DFT results

With DFT (r2SCAN), we obtain for TiNb3Ga2C2 (space group P3m1) a plasma energy of 3.5 eV, a root mean square Fermi speed of 0.43 ×10⁶ m/s, a states of both spins at Fermi level of 0.36 per eV per atom, an electron phonon coupling lambda of 0.34, a transport electron phonon coupling of 0.37 and a phonon energy below which half of the transport coupling lies of 23 meV.